First-principles data

compound	system	functional	remark	result
GeSe with an amorphous structure	reaction Ge-Se + CH3OH → Ge-OCH3 + H-Se of one molecule with one Ge-Se bond, at one 2.41 Å bond picked for a low transition state and for a low product, with the attacked Ge bonded to 1 Se and 3 Ge, and the leaving Se to 2 Ge at an angle of 113° to the bond	PBE0-D3(BJ) on r2SCAN+rVV10 geometries	a learned potential made the glass	computed electronic gap of the cell at k = 0 before the gas molecule enters 1.99 eV; computed zone-centre energy gap of the cell before the neighbouring molecule reacts 2.02 eV
HCOOH on hydroxylated β-Ga₂O₃(010) (5.8 terminal and 5.8 bridging OH per nm²)	undissociated, 0.73 molecules/nm²	RPBE-D3//r2SCAN+rVV10	not checked against measurements; partly dissociated, with a bond stretched by over 18%; at best metastable, as a reacted form is lower in r2SCAN+rVV10	adsorption energy, defined as E(adsorbate/surface) − E(surface) − E(free adsorbate) -0.92 eV
a shorted capacitor of polar (Pca21) HfO2 (111) between Re(0001) electrodes	6 cation planes thick, hcp Re strained to fit the film, abrupt single-domain model, polarization counted from cubic fluorite, at the interface that the polarization points toward	r2SCAN+rVV10	not checked against measurements	2D density of O(film)···Re(electrode) close contacts 6.7 per nm²; shortest contact distance between film O and electrode Re atoms 2.07 angstrom; average O(film)–Re(electrode) contact distance 2.14 angstrom; 2D density of Hf(film)···Re(electrode) close contacts 31.2 per nm²; shortest contact distance between film Hf and electrode Re atoms 2.96 angstrom; average Hf(film)–Re(electrode) contact distance 3.42 angstrom
O vacancy with added 2 H near the interface of SiO2 on the polar faces of 4H-SiC	2.6 Å from interface 1 on the amorphous SiO₂ side, Si-face (0001) 4H-SiC/SiO₂ interface	HSE06 hybrid DFT	one site in one model; the carrier is trapped on other atoms nearby; includes a wider rearrangement of the stack; its rebonding leaves an atom further out short of a bond; not checked against measurements	energy released on binding 2 free H atoms at constant charge +1 5.64 eV
a-InGaZnO (In:Ga:Zn = 3:1:1)	In atom (bonded to 5 O; 3.69 Å from the defect) at an O vacancy (charge 0; the missing O was bonded to 2 In and 2 Zn; nearest metals Zn at 1.4 Å, Zn at 1.5 Å, In at 2.4 Å, In at 2.6 Å and Zn at 3.6 Å)	r2SCAN meta-GGA	such values missed their lab check, which had only other elements; a learned potential made the glass	¹¹⁵In quadrupole coupling C_Q (eQV_zz/h) -215 MHz; quadrupolar asymmetry 0.23
a-SiO₂ with 4.1 F atoms/nm²	etch step (*O)3SiF + CF4(g) → (*O)2SiF2 + *OCF3 (CF4 breaking the Si-O back bond), fourfold-coordinated Si, initially 1.56 Å from F and 1.61/1.62/1.64 Å from its O neighbors, 1.64 Å bond dissociates, 1.45 nm² simulation cell	HSE06-D3(BJ)//r2SCAN+rVV10 with a ωB97M-V cluster correction	r2SCAN+rVV10 missed its lab check on barriers; one patch of a glass that a learned potential made; one site of one small amorphous model; the surface is metastable, as it has a lower form	activation energy Ea with respect to the adsorbed reactant state 3.57 eV; ΔE‡ measured from the separated reactants 3.32 eV; ΔE‡_rev 4.63 eV; overall activation energy (maximum energy increase from any state to any subsequent state) 3.57 eV
Ta on an interfacial Si site (coincidence interface, Si-terminated CoSi₂(111) / N-terminated WC-type TaN(0001))	most compressed Si site substituted (one solute per 0.86 nm²), 7:12 commensurate cells, misorientation 10.9°, TaN strains -2.2% and -2.2%	r2SCAN meta-GGA	not checked against measurements; an idealized interface, with no sites tried inside the TaN; a lower structure may exist; the clean interface may be only metastable	E_seg relative to a substitutional site in bulk CoSi₂ (negative if bound) -1.63 eV
I-doped 2H-MoTe₂ (P63/mmc) with 2.08% of Te sites substituted (5.4×10²⁰ cm⁻³)	bulk layered compound, periodic impurities in the neutral charge state, lattice vectors from r2SCAN+rVV10 before doping, SOC off	LAK on r2SCAN+rVV10 geometries	the same calculation in HSE06 missed its lab check	computed band-gap change ΔEg for jellium electron doping of the pure host to the same carrier concentration 0.001 eV